Q: What does DFT-PBEsol give for ordered Pt2Al1.5In1.5 in Cm?
A: The enthalpy of formation is -0.71 eV atom⁻¹.

Task: estimate the DFT (LDA) result for AgAuPt2Sc4 in R-3m (remark: doubtful: it includes the strain energy of another functional's geometry).
Answer: enthalpy of formation -0.93 eV atom⁻¹

Task: estimate the PET-OMat-S+D3(BJ) (machine-learned potential) result for Bi2SeSCl2 in Pmc21.
Answer: enthalpy of formation -0.82 eV atom⁻¹

Task: estimate the MS2 result for ordered Si0.5Ge2.5C2 in Cm (remark: doubtful: it includes the strain energy of another functional's geometry).
Answer: enthalpy of formation 0.40 eV atom⁻¹

Task: estimate the DFT-PBEsol result for RhLiNa2H6 in Fm-3m.
Answer: enthalpy of formation -0.40 eV atom⁻¹

Task: estimate the SevenNet-0 (machine-learned potential) result for ordered PbSnTe1.5S0.5 in P4/mmm.
Answer: enthalpy of formation -0.34 eV atom⁻¹

Q: What does DFT-r2SCAN give for wurtzite-derived Zn2PN3 (remark: doubtful: it includes the strain energy of another functional's geometry)?
A: The enthalpy of formation is -0.52 eV atom⁻¹.

Task: estimate the DFT (LDA) result for GeSi3C3Sn in P3m1 (remark: doubtful: it includes the strain energy of another functional's geometry).
Answer: enthalpy of formation 0.38 eV atom⁻¹

Task: estimate the PET-OMat-S (machine-learned potential) result for BiHgAs in P3m1 (remark: doubtful: it relaxed to a cell whose proportions differ from the given one's by over 8%).
Answer: enthalpy of formation 0.05 eV atom⁻¹

Q: What does DFT-HSE06 give for ordered Cs0.25Rb0.75Au in R-3m?
A: The enthalpy of formation is -0.22 eV atom⁻¹.

Q: What does DFT-HSE06 give for Pd4ZrHf2Si4 in Immm (remark: doubtful: it includes the strain energy of another functional's geometry)?
A: The enthalpy of formation is -1.01 eV atom⁻¹.

Q: What does DFT-PBEsol give for Ni2AsPO8 in Imm2?
A: The enthalpy of formation is -1.27 eV atom⁻¹.